Computed values

Formula  Symmetry  System  Theory  Remark  ⟨dNN⟩ [Å]  Distance between the top and bottom atomic planes of the slab [Å]  Separation of the closest pair of atoms [Å]
tetragonal Ga3Fe  P4_2/mnm, no. 136  (100) surface plane, 9.3 Å thick film  GGA-PBEsol  doubtful  2.363  7.787  2.234
PdNiInSb  Pmn21  (100) surface, 7.3 Å film  r²SCAN  -  2.547  5.987  2.426
MgCdZn2O4  Amm2  (110) surface, 7.7 Å film  GGA-PBE  -  1.939  7.307  1.845
orthorhombic ZnMgO2  Cmmm, no. 65  (010) surface plane, 7.9 Å thick film  GGA-PBE  -  1.914  6.976  1.906
hexagonal IrRu  P-6m2, no. 187  (11-20) surface plane, 6.8 Å thick film  GGA-PBE  -  2.600  5.199  2.595
rhombohedral Rh2S3  R-3c, no. 167  (0001) surface plane, 5.3 Å thick film  GGA-PBE  -  2.238  4.008  2.205
orthorhombic CuNi2Co2  Immm, no. 71  (001) surface plane, 12.4 Å thick film  GGA-PBEsol  -  2.395  10.97  2.375
Cd2SnO4  Pbam  (010) surface, 5.0 Å film  GGA-PBEsol  -  2.093  3.512  2.058